r2SCAN+rVV10 gives LiAlSe2 (space group P-4m2) a bulk modulus of 46 GPa. r²SCAN predicts that ordered Zr0.5Ti0.5B2 (space group P6/mmm, hexagonal) has a volume per atom of 9.4 Å³ per atom. r²SCAN gives the (111) surface of ZrRhBi (space group F-43m) (remark: may be polar) an E_surf of 1.67 J/m^2. phonons alone in r2SCAN, at 300 K gives Y3SiSe2 (space group Immm, orthorhombic) a mean free path of conduction electrons at 300 K with the r2SCAN meta-GGA of 11.9 nm. r²SCAN predicts that Mg3Zr9C2N10 (space group Cmmm) has a plasma frequency anisotropy ωp,mid/ωp,max along the principal axes of 0.93, a solar absorptivity of a planar surface of 52 %, a luminous transmittance in daylight (200 nm film) of 8 %, a plasmonic figure of merit −ε′/ε″ at 555 nm of 0.00, a 555 nm reflectivity of 8 % and a difference in reflectivity between polarization directions at a wavelength of 555 nm of 1 points. r²SCAN gives OsReB4 (space group Amm2, orthorhombic) a theoretical energy gap of 0.00 eV. r²SCAN gives TaVIr2Si2 (space group P-4m2) a net magnetic moment μ of 0.00 μ_B/atom. r2SCANh gives Li2HfC3N6 (space group R-3c, rhombohedral) a theoretical energy gap of 3.79 eV.